Computed values

Within HSE06 hybrid DFT, Ni<sub>8</sub>AgAu [P2/m] is found to have a magnetic moment of 0.72 μB per atom.

Within DFT-LDA, MnFePb<sub>2</sub> [P4/mmm] is found to have a magnetic moment of 1.56 μB per atom.

Within r2SCAN meta-GGA, Mn4Co2SnSi [P-4m2] (on the lattice of Mn4Co2SiGe) (remark: doubtful) is found to have a magnetic moment of 0.75 μB per atom.

Within DFT (PBEsol), TiMnO4 [P21/c] (-1% biaxial strain in the (001) plane) is found to have a magnetic moment of 0.00 μB per atom.

Within LDA (VWN), NdHI<sub>2</sub> [R3m] (remark: not the ground state) is found to have a magnetic moment of 0.75 μB per atom.

VPtSe3Te [Cm] was studied in r2SCAN+D3(BJ), where its magnetic moment equals 0.17 μB per atom.

MnAu<sub>6</sub>Ag<sub>2</sub> [C2/m] ((100) plane strained biaxially by -1.2%) was studied in r2SCAN meta-GGA, where its magnetic moment equals 0.49 μB per atom.

Ti<sub>4</sub>S<sub>3</sub>SeTe<sub>4</sub> [P3m1] (in the Mo<sub>4</sub>S<sub>3</sub>SeTe<sub>4</sub> lattice) was studied in rev-vdW-DF2, where its magnetic moment equals 0.02 μB per atom.

MnCoZn<sub>2</sub> [I4/mmm] (at 9 GPa) was studied in HSE06 hybrid DFT, where its magnetic moment equals 1.28 μB per atom.

Ba<sub>2</sub>LaCoO<sub>6</sub> [Fm-3m] was studied in DFT (PBEsol), where its magnetic moment equals 0.20 μB per atom.

Ni<sub>3</sub>Fe [I4/mmm] was studied in HSE06 hybrid DFT, where its magnetic moment equals 1.41 μB per atom. Measurements on Ni3Fe (Cu3Au type, Pm-3m) find a saturation moment per atom of 1.2 μB (0 K, ordered state).

FeCoSi [Pnma] (at 2.5 GPa) was studied in HSE06 hybrid DFT (remark: doubtful: the run may have ended in a false, metastable or unconverged electronic or spin state), where its magnetic moment equals 1.21 μB per atom.

RbCuCrTe<sub>2</sub> [I-4m2] was studied in MS-PBEl, where its magnetic moment equals 0.80 μB per atom.

VMo<sub>3</sub>S<sub>7</sub>Te [P3m1] was studied in BEEF-vdW, where its magnetic moment equals 0.07 μB per atom.

Cr2NiZn [P4/mmm] was studied in DFT-LDA, where its magnetic moment equals 0.00 μB per atom.

C<sub>10</sub>H<sub>8</sub>Cl<sub>2</sub>CuI<sub>2</sub>N<sub>2</sub> [P-1] (+0.5% strain applied along the [100] axis) was studied in r2SCAN meta-GGA, where its magnetic moment equals 0.04 μB per atom.

Within DFT (PBEsol), MgMnMo<sub>2</sub>O<sub>8</sub> [P2] ((010) plane strained biaxially by +1%) is found to have a magnetic moment of 0.42 μB per atom.

SrPtMnGe2 [I-4m2] was studied in vdW-DF, where its magnetic moment equals 0.62 μB per atom.

Within HSE06 hybrid DFT, USn<sub>2</sub> [Cmmm] is found to have a magnetic moment of 0.95 μB per atom.

Within DFT (PBEsol), Mn2Fe2PtNi3 [C2/m] is found to have a magnetic moment of 0.00 μB per atom.

Within r2SCAN meta-GGA, Sc4Mn2Fe2Si3Ge [Pm] (+3% biaxial strain in the (010) plane) is found to have a magnetic moment of 0.97 μB per atom.

Eu<sub>4</sub>MgIn<sub>3</sub> [R-3m] (in the Ca<sub>4</sub>MgIn<sub>3</sub> lattice) was studied in HSE06 hybrid DFT, where its magnetic moment equals 3.55 μB per atom.

Within HSE06 hybrid DFT, Fe2WCSn [P4/mmm] (-1% biaxial strain in the (001) plane) is found to have a magnetic moment of 0.80 μB per atom.

Mo<sub>2</sub>InGaO<sub>8</sub> [Imm2] (at 7.5 GPa) was studied in WC, where its magnetic moment equals 0.15 μB per atom.

post-perovskite iron(III) oxide ((010) plane strained biaxially by +1.2%) was studied in r2SCAN meta-GGA, where its magnetic moment equals 1.99 μB per atom. Experiment gives unstrained Fe2O3 (γ (maghemite), cubic) a saturation moment per atom of 0.48 μB.

Within HSE06 hybrid DFT, cuprous chromite (CuCrO<sub>2</sub>) [P6<sub>3</sub>/mmc] (↑↓↑↓ spin order) is found to have a magnetic moment of 0.00 μB per atom.

Within DFT (PBEsol), TaNb<sub>2</sub>Cr<sub>2</sub>N<sub>5</sub> [Imm2] (at 15 GPa) is found to have a magnetic moment of 0.43 μB per atom.

Within DFT (PBEsol), CrVZrN<sub>3</sub> [P3m1] is found to have a magnetic moment of 0.38 μB per atom.

Within r2SCAN meta-GGA, CoFeBi<sub>2</sub>O<sub>8</sub> [Cmmm] (at 1.5 GPa) is found to have a magnetic moment of 0.39 μB per atom.

B2 neptunium monoselenide was studied in DFT-LDA, where its magnetic moment equals 2.24 μB per atom.

TiMoIrO<sub>9</sub> [P4mm] was studied in HSE06 hybrid DFT (remark: doubtful: the cell isn't fully relaxed), where its magnetic moment equals 0.01 μB per atom.

Within r2SCAN+SOC, titanium mononitride (TiN) [P-6m2] is found to have a magnetic moment of 0.36 μB per atom.